When SrMgS2O8 [R-3] is calculated with HISS, the calculated band gap is 9.44 eV.
When Rb3Ag3Sb2 [R-3m] is calculated with r2SCAN, the ρ_calc is 5.024 g/cm3, the average nearest-neighbor distance is 3.134 Å, the lattice parameter along the a axis is 6.402 Å, the c is 23.00 Å and the average distance from the Rb site to its first coordination shell is 3.971 Å.
When Cs2TiSe3 [Cmcm] ((010) plane strained biaxially by -2%) is calculated with PET-MAD-S 1.6 (machine-learned potential), the V/N is 34.3 A^3/atom.
When Cd2SnSeS3 [Cm] is calculated with PBEsol, the formation energy is -0.50 eV per atom.
We ran HSE06 on TaNb3RuN5 [P3m1] and found that its calculated band gap is 0.00 eV.
We ran rev-vdW-DF2 on Ca2SnTe3 [P-3m1] (remark: without LO-TO splitting) and found that its highest phonon wavenumber at q = 0 (without LO–TO splitting) is 220 cm⁻¹.
When Rb2MgI3Cl [Immm] is calculated with r2SCAN, the total (electronic + ionic) dielectric constant is 9.1.
When PN2F5 [P1] (at 3 GPa) is calculated with r²SCAN+D3(BJ) (remark: doubtful; without LO-TO splitting), the highest phonon wavenumber at q = 0 (without LO–TO splitting) is 2422 cm⁻¹.
When Rb2HfCl2I4 [C2/m] is calculated with HSE06, the calculated smallest direct gap is 3.428 eV.
When Cu2ScAlSe4 [I-42m] ((001) plane strained biaxially by +1%) is calculated with PBEsol, the min. optical phonon freq. at Γ (imag. as negative) is 46.75 cm⁻¹.
When Pd3Ag2AuO6 [P2/m] is calculated with MACE-MPA-0 (machine-learned potential), the modulus of rigidity (Hill average) is 30.67 GPa, the E_Hill is 84.47 GPa, the highest zone-center phonon frequency of the computed cell is 498.6 cm⁻¹, the alloy formation enthalpy from the Pmmm parent compounds PdAgO2 and PdAuO2 is -9.791 meV per atom, the ν_VRH is 0.377 and the aggregate compressional wave velocity VP is 4.351 km/s.
When ScNi4Ga [Cmmm] is calculated with LDA, the min. optical phonon freq. at Γ (imag. as negative) is 68.15 cm⁻¹.